## gas-phase reaction InH3(NHMe2) → InH3 + HNMe2
PBE0-D3(BJ) results
R(In-N_LG) in the reactant, LG = leaving group: 2.370 angstrom
total Mayer-Wiberg bond order to the leaving ligand: 0.36
relaxed stretching force constant of the bond being broken: 74 N/m
Σq_Bader over the atoms of the leaving ligand, reactant state: 0.10 e
bond snapping energy (electronic, unrelaxed fragments): 105 kJ mol⁻¹

## gas-phase reaction InCl2(NHtBu) → InCl2 + NHtBu
PBE0-D3(BJ) results
R(In-N_LG) in the reactant, LG = leaving group: 2.002 angstrom
total Mayer-Wiberg bond order to the leaving ligand: 0.95
relaxed stretching force constant of the bond being broken: 258 N/m
Σq_Bader over the atoms of the leaving ligand, reactant state: -0.43 e
bond snapping energy (electronic, unrelaxed fragments): 270 kJ mol⁻¹

## gas-phase reaction InCl2(NHiPr) → InCl2 + NHiPr
PBE0-D3(BJ) results
R(In-N_LG) in the reactant, LG = leaving group: 2.005 angstrom
total Mayer-Wiberg bond order to the leaving ligand: 0.95
relaxed stretching force constant of the bond being broken: 252 N/m
Σq_Bader over the atoms of the leaving ligand, reactant state: -0.43 e
bond snapping energy (electronic, unrelaxed fragments): 267 kJ mol⁻¹